crystal  space group  system  functional  remark  result
Ru/o-ZrO2/Ru stack in short circuit ((111)-oriented Pca2_1 film, (0001)-oriented metal)  -  6 cation planes thick, hcp Ru strained to fit the film, abrupt single-domain model, polarization counted from cubic fluorite, planes counted from the interface that the polarization points away from  r2SCAN+rVV10  not checked against measurements  polar cation–anion offset (out of plane, cation plane no. 1) 0.17 Å; polar cation–anion offset (out of plane, cation plane no. 2) 0.19 Å; polar cation–anion offset (out of plane, cation plane no. 3) 0.18 Å; polar cation–anion offset (out of plane, cation plane no. 4) 0.19 Å; polar cation–anion offset (out of plane, cation plane no. 5) 0.18 Å; polar cation–anion offset (out of plane, cation plane no. 6) 0.23 Å
amorphous In-Ga-O with In:Ga = 1:5  -  O atom (neighbours Ga at 1.88 Å (which has 4 O), Ga at 1.92 Å (4 O), Ga at 1.96 Å (4 O); 1.71 Å from the defect) at an O vacancy (charge +1; the missing O was bonded to 3 Ga; nearest metals Ga at 1.8 Å, Ga at 1.8 Å, Ga at 2.1 Å, Ga at 3.6 Å and Ga at 3.7 Å)  HSE06 on r2SCAN geometries  a learned potential made the glass; this form is never the stable one in HSE06  s-orbital spin population in the atom's PAW sphere 0.011 electrons; α minus β p-electron population in the atom's PAW sphere 0.037 electrons
BC adsorbed on the Si-terminated Mo3Si(110) surface  -  -  rev-vdW-DF2  -  net adsorbate charge (Bader partitioning of the electron density) -1.93 e; adsorption-induced work function change at a coverage of one adsorbate per 1.35 nm² 0.09 eV; highest-frequency harmonic mode of the adsorbate 1339 1/cm
interstitial O2 in amorphous In-Ga-O (In:Ga = 2:1)  -  mean over sites beside voids  DD-PBE0  a learned potential made the glass; not checked against measurements, and a related check on crystals missed  transition level ε(2-/0) measured down from the CBM 0.95 eV; transition level ε(-/0) measured down from the CBM 1.16 eV; transition level ε(2-/-) measured down from the CBM 0.74 eV
one additional F atom incorporated in an amorphous Ti35Al15N50 matrix  -  in one cell, at the most stable site, with nearby atoms Al 1.82, Al 1.97, Ti 2.27 Å away  r2SCAN  a learned potential made the glass  lowest of the three normal-mode frequencies of fluorine in a rigid host 277 1/cm; frozen-host F vibrational frequency ν2 (second of three in ascending order) 356 1/cm; highest of the three F vibrational frequencies with host atoms fixed 486 1/cm
BN (boron nitride)  F-43m, #216  C interstitial defect (C_i)  HSE06  a lower state may be missing; the host's gap may be too narrow; this method missed its lab check  transition level ε(2-/-) measured from the VBM 5.43 eV; transition level ε(2-/-) measured down from the CBM 0.36 eV
gas-phase reaction Ta(OEt)5 + H2S → Ta(OEt)4(SH) + EtOH  -  -  ωB97M(2)//PBE0-D3(BJ)  not checked against measurements; the saddle lies below the separated products; the barrier from the reactants' complex may be much higher  one-step activation enthalpy at 298 K relative to the separated reactants 12.0 kJ/mol
rock salt GaN with Yb on 25% of the cation sites  -  stress-free, one quasi-random Ga36Yb12N48 cell  r2SCAN+rVV10  this method missed its lab check  E − Ewz 517.4 meV per formula unit
the gas-phase dissociative ionization e⁻ + IrOBr2 → IrOBr⁺ + Br + 2 e⁻  -  -  PBE0-D3(BJ)//ωB97X-D3(BJ)  not checked against measurements  thermochemical threshold at 0 K 12.48 eV
vacant O site near the boundary between non-crystalline Al2O3 and non-crystalline SiO2  -  0.6 Å into the amorphous Al2O3 from interface 1  TASK  one site in one model; a metastable level in HSE06; a lower structure may be missing; the same calculation in HSE06 missed its lab check  (+2/+1) charge transition level above the a-Al2O3 VBM 2.38 eV
gaseous SbFBr2  -  name: dibromofluoroantimony  binary-encounter-Bethe (BEB) theory on Hartree-Fock orbitals with an ωB97M-V threshold  not checked against measurements  total ionisation cross section σ_ion for 100 eV electrons 11.5 Å²; total ionisation cross section σ_ion for 200 eV electrons 8.88 Å²; total ionisation cross section σ_ion for 500 eV electrons 5.12 Å²; total ionisation cross section σ_ion for 1000 eV electrons 3.08 Å²
the reaction CH3NH2* → CH3NH* + H* on W(110)  -  -  rev-vdW-DF2  this method missed its lab check  transition-state energy relative to the adsorbed reactant 0.84 eV; ETS − E(gas-phase reactant) -0.55 eV